Calculated properties

According to rev-vdW-DF2, HCOOH on the unpassivated, Ti-terminated (111) surface of TiN (associative (non-dissociative) adsorption at 1.08 nm⁻²) (remark: may include a change of the slab's magnetic state; at best metastable, as a reacted form is lower in r2SCAN+rVV10) has a shortest bond from adsorbate C to surface Ti of 2.14 Å.